monoclinic HfO$_{2}$ (P2$_{1}$/c, no. 14), interstitial copper atom, charge +2, spin 1/2, about Ci symmetry, nucleus: Hf with 7 O at 2.02 to 2.29 Å, 3.29 Å from the atom with the most spin, mean of 2 alike by HSE06 (remark: hardly checked against measurements for such a metal; the isotropic part lacks core polarization) -> ¹⁷⁷Hf isotropic hyperfine parameter a$_{iso}$ -1.88 MHz, b(¹⁷⁷Hf) in A∥ = a + 2b 0.07 MHz
gas-phase ion-pair production with cation rearrangement (e⁻ + PH(SiH$_{3}$) → P(SiH$_{3}$)⁺ + H⁻ + e⁻) by B2GP-PLYP-D3(BJ)//ωB97X-D3(BJ) (remark: not checked against measurements) -> 0 K thermochemical limit for the reaction 10.64 eV
gas-phase reaction WOCl4(AsH3) → WOCl4 + AsH3 by ωB97M(2)//PBE0-D3(BJ) (remark: this method missed its lab check) -> bond dissociation enthalpy (BDE) at 298 K 38.2 kJ mol⁻¹
gas-phase reaction SiCl$_{4}$ + (CH$_{3}$)$_{3}$CNH$_{2}$ → SiCl$_{3}$NHC(CH$_{3}$)$_{3}$ + HCl by ωB97M-V//ωB97X-D3(BJ) -> Eckart tunnelling correction κ for the highest-energy TS at 100 °C 1, Eckart tunnelling correction κ for the highest-energy TS at 200 °C 1, Eckart tunnelling correction κ for the highest-energy TS at 300 °C 1, Eckart tunnelling correction κ for the highest-energy TS at 400 °C 1
Si-substituted Pca2₁ Hf$_{0.5}$Zr$_{0.5}$O$_{2}$, 6.25% of cation sites, stress-free, one quasi-random Hf15Zr15Si2O64 cell by r2SCAN+rVV10 -> effective coordination number of O 3.0, mean bond length at O sites 2.078 Å
non-crystalline Al$_{2}$O$_{3}$, reaction Al-O + HBr → Al-Br + H-O of one molecule with one Al-O bond, at one 1.88 Å bond picked for a low transition state, with the attacked Al bonded to 5 O, and the leaving O to 3 Al at angles of 94° and 131° to the bond by r2SCAN+rVV10 (remark: a learned potential made the glass) -> calculated electronic gap of the cell at k = 0 before the gas molecule enters 4.31 eV
TaC (Fm-3m, no. 225), vacancy-mediated germanium diffusion, on C's site, paired with a vacancy of C by PBEsol on r2SCAN geometries (remark: not checked against measurements) -> solute–vacancy binding enthalpy at 0 K (positive when the pair is bound) 0.04 eV
Sb_S in free-standing monolayer 1T-SnS$_{2}$ by r2SCAN+rVV10 (remark: not checked against measurements) -> formation energy of the neutral defect relative to solid Sb and α-S 2.41 eV
the transition state of the gas-phase oxidative addition Mo(CO)5 + SiH2Cl2 → MoH(SiHCl2)(CO)5, singlet path by ωB97X-V -> magnitude of the imaginary wavenumber 32 cm⁻¹, total Hirshfeld charge of the reactant 1 fragment 0.13 e
Al (Fm-3m, no. 225), osmium on a lattice site by PBEsol + defect scattering theory -> dρ_0/dc (c → 0) 6.07 μΩ cm per at.%
cyclo[CH$_{2}$CH$_{2}$CH$_{2}$CH$_{2}$CH$_{2}$CH$_{2}$CH$_{2}$CH]* → cyclo[CH$_{2}$CH$_{2}$CH$_{2}$CH$_{2}$CH$_{2}$CH$_{2}$CHCH]* + H* on Al/Ir-terminated IrAl(110) by harmonic transition-state theory on RPBE//rev-vdW-DF2 -> log10 of the rate constant of the forward reaction in s⁻¹ at 200 °C 8.3, log10 of the rate constant of the forward reaction in s⁻¹ at 300 °C 9.2, log10 of the rate constant of the forward reaction in s⁻¹ at 400 °C 9.9, log10 of the site-normalized backward rate constant in s⁻¹ at unit coverages, 300 °C 1.2
N on O's site in amorphous In-Ga-Zn oxide (In:Ga:Zn = 1:4:1), at an O site originally bonded to Zn at 1.96 Å, Zn at 1.98 Å, Ga at 2.02 Å, In at 2.17 Å by r2SCAN (remark: a learned potential made the glass; not checked against measurements, and a related check on crystals missed; a single hole may be bound too weakly; one site in one model) -> (0/-1) charge transition level below the CBM 0.93 eV, (0/-1) charge transition level above the VBM 0.86 eV
the gas-phase dissociation Hf(SH) → Hf + SH by PBE0-D3(BJ)//ωB97X-D3(BJ) (remark: not checked against measurements; an atom's spin-orbit lowering may be too small; the neutral has a lower form) -> bond dissociation energy (BDE) at 0 K 3.79 eV
Al at a Σ = 7 (321)[-111] symmetric tilt boundary in BCC Mo, one solute atom per 0.93 nm² by RPBE (remark: only its sign in r2SCAN was checked against measurements) -> Rice-Wang change in cleavage work per impurity atom (negative when embrittling), impurity at its minimum-energy site on either cleaved surface -0.51 eV
a rearranged form of amorphous InGaZnO4 with OH, after adsorbing 3.4 HF per nm², 1.16 nm² cell by r2SCAN+rVV10 (remark: a rebuilt layer, which a real surface needn't reach; one patch of a glass that a learned potential made) -> ⟨q$_{Bader}$⟩ before modification, surface Ga sites taking up 1 added F 1.93 e, mean QTAIM (Bader) atomic charge of surface Ga in the modified surface, 1 added F attached 1.98 e, average backbond length to O before the modification for surface Ga bound to 1 of the added F (intact backbonds only) 1.859 Å, post-modification average Ga–O back-bond distance (unbroken bonds) at surface Ga sites with 1 added F 1.923 Å
amorphous In-Ga-Zn oxide (In:Ga:Zn = 3:1:2), Zn atom (bonded to 5 O; to 4 O without the defect; 3.39 Å from the defect) at interstitial H (charge -1; as a hydroxyl; nearest metals Zn at 2.5 Å, Ga at 2.6 Å, Zn at 2.6 Å, Zn at 2.6 Å and In at 2.7 Å) by HSE06 on r2SCAN geometries (remark: such values missed their lab check; a learned potential made the glass; it may ionize in a larger cell; metals trap two of the electrons, and in HSE06 such forms are almost never as stable as charge +1; includes a lasting rearrangement of the glass) -> ⁶⁷Zn C_Q 30.8 MHz
abstraction reaction GaF$_{3}$ + H → GaF$_{2}$ + HF in the gas phase by ωB97X-D3(BJ) -> Δ$_{r}$S(298 K, 1 bar) 45.7 J/(mol K), zero-point energy difference (products minus reactants) 17.0 kJ mol⁻¹
gaseous Hf(NMe2)3(NEtMe), name: tris(dimethylamido)(ethylmethylamido)hafnium by PBE0-D3(BJ)//ωB97X-D3(BJ) (remark: not checked against measurements; the ion is at best metastable) -> adiabatic EA -0.66 eV, negative-ion vertical detachment energy 0.50 eV
hydrogenated amorphous SiCN with 39 atomic percent hydrogen (simulated as Si$_{36}$N$_{22}$C$_{28}$H$_{54}$), reaction Si-N + HBr → Si-Br + H-N of one molecule with one Si-N bond, mean over 3 typical bonds by r2SCAN on r2SCAN+rVV10 geometries (remark: barely checked against measurements; the glass is a bond-switching model; probably about 0.2 eV too low, to judge by coupled cluster on molecules; many such bonds gave no path) -> E(TS) − E(free molecule) − E(empty glass) 0.82 eV
aqueous-phase acidic hydrolysis of the silicon–nitrogen bond by H₃O⁺ in silicon nitride modeled as the Si(NH₂)₃-NHSi(OH)₃ cluster, 3 further explicit waters, etchant at 1 mol/L, associative path by ωB97M-V/SMD//B3LYP-D4 (remark: this method missed its lab check; the change with temperature is unreliable; probably overstates the barrier, as another protonated group would leave first; ωB97M-V's Si-N barriers are far below those from measured etch rates) -> Gibbs free energy of activation ΔG‡ at 80 °C for the greatest climb from the reactants or any previously reached minimum 71.4 kJ mol⁻¹, base-10 logarithm of the per-bond Eyring rate in s⁻¹ at 80 °C and an etchant concentration of 1 mol L⁻¹ 2.3, Gibbs free energy of activation ΔG‡ at 160 °C for the greatest climb from the reactants or any previously reached minimum 73.5 kJ mol⁻¹, base-10 logarithm of the per-bond Eyring rate in s⁻¹ at 160 °C and an etchant concentration of 1 mol L⁻¹ 4.1
excess Al atom in non-crystalline Y$_{2}$O$_{3}$, charge +1, Fermi level at mid-gap, mean over cells' lowest sites by DD-PBE0 on r2SCAN geometries (remark: not checked against measurements; a learned potential made the glass; charge or spin leaves the guest in some cells; the glass settled further in some cells) -> solution energy relative to a free aluminum atom -4.67 eV
vacant O site near the boundary between non-crystalline SiO$_{2}$ and non-crystalline InGaZnO$_{4}$, 0.1 Å into the amorphous SiO2 from interface 2, total charge 0, reaction: the O vacancy + H2 → 2 H on its cations by HISS (remark: one path at one site in one model; not checked against measurements) -> barrier for the forward reaction 1.39 eV, E$_{a}$,rev 2.42 eV, reaction energy (negative = exothermic) -1.03 eV
Ir(MeCp) adsorbed on Ir(111) by r2SCAN+rVV10//rev-vdW-DF2 (remark: the same calculation in rev-vdW-DF2 missed its lab check) -> formation energy (reference species: Ir(s), CH$_{4}$(g), H$_{2}$(g)) 5.79 eV
amorphous In-Ga-Zn oxide (In:Ga:Zn = 5:1:6), O atom (bonded to 2 In and 2 Zn; 3.27 Å from the defect) at interstitial H (charge -1; as H on metal; nearest metals In at 1.9 Å, Zn at 1.9 Å, Zn at 3.0 Å, In at 3.1 Å and In at 3.3 Å) by r2SCAN (remark: not checked against measurements; a learned potential made the glass; usually not the lowest form at this charge; without the cell's charged background, about 0.2 eV higher per unit of positive charge; with the core hole its sign may differ) -> O 1s binding energy shift in the initial-state approximation, relative to the O mean in the pristine film 0.12 eV, initial-state O 1s core-level binding energy shift relative to the same atom in the defect-free structure 0.06 eV